DFT results

Calculations on Au2BiScO4 (P-3m1) with MACE-MPA-0 (machine-learned potential) yield a bulk modulus of 99 GPa.
With PET-OMat-S (machine-learned potential), we obtain for SnCdGe2As4 (Cm) a bulk modulus of 26 GPa.